Calculated properties

SnBrCl in Pnma
functional: r2SCAN and r2SCAN+rVV10
ion-clamped dielectric constant: 5.16
lattice contribution to the permittivity ε_latt: 34.9
index of refraction: 2.27
refractive index anisotropy (Δn): 0.244
reflectance in the transparent region below the gap: 0.151
electronic dipole polarizability: 11.8 Å³ per formula unit

ordered CdSiAs1.5P0.5 in C2, holes
functional: HSE06 with spin–orbit coupling
maximum power factor divided by relaxation time at 300 K with a Seebeck coefficient magnitude of at least 100 μV/K: 6.4 ×10¹⁰ W/(m K² s)

germanium(II) fluoride (GeF2) in P212121
functional: r2SCAN+rVV10 and r2SCAN
highest longitudinal piezoelectric constant e: 0.39 C/m2
maximum longitudinal piezoelectric coefficient d33*: 13.8 pC/N
highest shear-mode piezoelectric charge coefficient: 32.6 pC/N
hydrostatic d coefficient magnitude: 0.0 pC/N
maximum longitudinal piezoelectric voltage coefficient: 84.4 mV m/N
max. thickness-mode k²: 2.9 %

Sn3O4 in P42/mbc, electrons
functional: HSE06 with spin–orbit coupling
thermoelectric power at 300 K and a carrier density of 1e+18 cm⁻³: -348 μV K⁻¹
thermoelectric power at 300 K and a carrier density of 1e+19 cm⁻³: -164 μV K⁻¹
thermoelectric power at 300 K and a carrier density of 1e+20 cm⁻³: -47 μV K⁻¹
thermoelectric power at 300 K and a carrier density of 1e+21 cm⁻³: -45 μV K⁻¹

Lu3BC3 in Cmcm
functional: r²SCAN
ρ(300 K): 46 micro-ohm cm

Ca2ScVO6 in P21/c, at 300 K
functional: r²SCAN
frequency ω at which the normalized cumulative κL of 100 nm grains reaches 50%: 128 cm-1
frequency ω at which the normalized cumulative κL of 100 nm grains reaches 90%: 318 cm-1

Zn2MnTeO6 in C2/c, at 600 K
functional: r2SCAN+U
cutoff frequency for 50% of the phonon heat transport: 51 cm-1
cutoff frequency for 90% of the phonon heat transport: 119 cm-1

Rb2Ba3Cu2Sb2S10 in C2/m
functional: r2SCAN+rVV10
rms displacement of Cu along the a axis at 298 K: 0.152 Å
square root of the b-axis mean-square displacement of Cu at 298 K: 0.129 Å
u_rms,∥c(Cu, 298 K): 0.137 Å
rms displacement of Sb along the a axis at 298 K: 0.110 Å
square root of the b-axis mean-square displacement of Sb at 298 K: 0.109 Å
u_rms,∥c(Sb, 298 K): 0.119 Å